Formula	Space group	Case	Functional	Remark	Result	experimental value
Ca$_4$AsBiO	I4mm, No. 107	point defect H$_{\mathrm{O}}$, substituted fraction x = 1/5	r2SCAN+D3(BJ)	-	ΔE$_{sub}$ 6.03 eV	-
A-Gd$_2$O$_3$	-	point defect Na$_{\mathrm{Gd}}$, Na doping level: 25%	DD-r2SCANH	-	theoretical widest band gap in the vicinity of the Fermi level 3.273 eV; net magnetic moment of the simulation cell (spin only) 19 Bohr magnetons; maximum atom-resolved spin moment 6.947 Bohr magnetons	undoped Gd2O3 (bixbyite, Ia-3): band gap = 5.3 eV
RuPt$_3$ (110)	P4/mmm, No. 123	5.8 Å thick film	r²SCAN	doubtful	density of states N(E) averaged over approximately E$_F$ ± 0.2 eV 1.160 states/eV per atom	-
Mg$_4$ZnSSe$_4$	P1, No. 1	-	PBEsol	-	strong-absorption edge at α = 10 × 10⁴ cm⁻¹ 3.711 eV; reflectance R at λ = 589 nm 18.96 %; real part of the complex refractive index at 589 nm 2.542; extinction coefficient at 589 nm 0.000; real part of the complex refractive index at 193 nm 2.219; extinction coefficient at 193 nm 1.538	-
Tl$_8$S$_2$TeSe	P$\bar{1}$, No. 2	-	PBEsol	-	mean Te–neighbor distance (6 nearest neighbors) 3.150 angstrom	-
VFeGa	-	thin film exposing the (110) face, around 10 angstroms thick, outermost gallium swapped out for indium	PBEsol	-	mean distance to the closest neighbouring atom 2.356 angstrom; vertical height h between the lowest and highest atoms 9.334 angstrom; nearest-neighbour distance from a substitution site to the rest of the slab 2.686 angstrom	-
CaZnP	C2/m	(100) surface, 9.6 Å film	rSCAN	-	WF 3.31 eV	-
Mg4NiZn	Fmmm	Sn substituting for Zn, 1 in 4	PBEsol	-	ΔE$_{sub}$ -0.25 eV	-
Ca2Mn2CuNiAs4	I212121	-	r²SCAN	-	mean Mn–neighbor distance (4 nearest neighbors) 2.484 angstrom	-
stannite Cu$_2$CdSiTe$_4$	-	point defect Pd$_{\mathrm{Cd}}$, substituted fraction x = 1/4	HSE06	doubtful: it includes the strain energy of another functional's geometry	ΔE$_{sub}$ 1.12 eV	-
Ta$_3$V$_2$C$_5$	R$\bar{3}$m, No. 166	point defect Vac$_{\mathrm{Ta}}^{0}$ (site 1 of 2), simulation box of 40 atoms	r2SCAN+D3(BJ)	-	density of states N(E) averaged over approximately E$_F$ ± 0.4 eV 0.336 states/eV per atom	-
Au3In	Pmmn	(001) surface, 5.1 Å film	HSE06	-	WF 4.67 eV	-
W$_5$Mo$_3$ (10$\bar{1}$0)	R32, No. 155	8.2 Å thick film	HISS	-	theoretical VBM–CBM gap 0.00 eV	-
Co$_5$Ni$_4$	I4/mmm, No. 139	-	r²SCAN	-	density of states N(E) averaged over approximately E$_F$ ± 0.4 eV 0.938 states/eV per atom; spin polarization P close to the Fermi level -71.86 %; maximum atom-resolved spin moment 1.968 Bohr magnetons	-
AgCu$_3$	-	thin film exposing the (110) face, ~8 Å thick ({100} of the parent cubic lattice), outermost Ag replaced by Rh	HSE06	-	density of states N(E) averaged over approximately E$_F$ ± 0.2 eV 0.272 states/eV per atom	-
rhombohedral LaFeO3	R-3c	-	WC	-	density of states N(E) averaged over approximately E$_F$ ± 0.4 eV 0.534 states/eV per atom; spin polarization P close to the Fermi level -50.33 %; maximum atom-resolved spin moment 3.283 Bohr magnetons	LaFeO3 (orthorhombic perovskite, Pnma): ordered moment = 4.4 μB (for Fe, neutron diffraction)